A Mo substitutional on W (Mo_W) (site 1 of 4) in ordered WS0.25Te1.75 (space group P1) (1 of 8 replaced) was studied in DFT (LDA) (remark: doubtful: it includes the strain energy of another functional's geometry), where its energy of substitution equals -0.5 eV.
Within EV93, PtCuAl (space group P-3m1) is found to have a DOS within ~0.4 eV of E_F of 0.340 states/eV per atom.
Within DFT (r2SCAN), a vanadium substitutional on Sn in ordered chalcopyrite ZnSnP2 (1 of 8 replaced) is found to have an a of 5.628 Å, a lattice constant c of 11.24 Å, a ⟨d_NN⟩ (dopant site, 4-fold coordination) of 2.339 Å and a relative change in volume per atom of -1.467 %.
Within DFT (PBEsol), a Pb substitutional on Ru (Pb_Ru) in CsCl-type RuSi (space group Pm-3m) (dopant: Pb, 6.25%) is found to have a DOS within ~0.4 eV of E_F of 0.331 states/eV per atom.